First-principles data

Formula  Symmetry  Case  Functional  Remark  Lowest principal component of the activation elastic dipole tensor, transition state minus the orientation average of the ground state (positive if the crystal expands) [eV]  Middle eigenvalue of ΔP = P_saddle − ⟨P_ground state⟩, with ⟨ ⟩ the average over orientations (positive for lattice expansion) [eV]  Largest principal value of the saddle-point elastic dipole tensor relative to the orientationally averaged ground-state dipole tensor (positive for lattice expansion) [eV]
fcc copper  -  Pt–vacancy pair moving on the Cu sublattice, path: the lowest for long-range travel  RPBE  the same calculation in PBEsol missed its lab check  -2.6  -0.2  5.3
hexagonal La2O3  P-3m1  Na migration by the interstitial mechanism, path: the lowest for long-range travel within one plane, charge +1  HSE06  not checked against measurements  3.4  6.3  16.2
rock salt titanium mononitride  -  Ta–vacancy pair moving on the Ti sublattice, path: the lowest for long-range travel  PBEsol  not checked against measurements  -1.8  5.3  31.9
CuAu-I ordered GaInAs2  P-4m2  P_{i} diffusion, an ordered alloy, path: the lowest for long-range travel within one plane, charge +1  HSE06  a rival form or path lies close; not checked against measurements  -5.2  -2.0  2.7
rutile GeO2  P42/mnm  Si migration by the interstitial mechanism, path: the lowest for long-range travel along one line, charge +4  HSE06  not checked against measurements  -1.2  -1.2  0.0
m-hafnium dioxide  -  interstitial vanadium diffusion, path: the lowest for long-range travel along one line, charge +2  HSE06  a rival form or path lies close; the supercell may bias an open shell's anisotropy; not checked against measurements  2.5  7.5  26.4
body-centered cubic molybdenum  -  Cr–vacancy pair moving on the Mo sublattice, path: the lowest for long-range travel  r2SCAN  a rival form or path lies close; the same calculation in PBEsol missed its lab check  -3.6  3.1  3.7
hcp Ru  P63/mmc  Ti migration by the vacancy mechanism, path: the lowest for long-range travel, on Ru's site, paired with a vacancy of Ru  RPBE  a rival form or path lies close; the same calculation in PBEsol missed its lab check  -0.7  0.7  10.9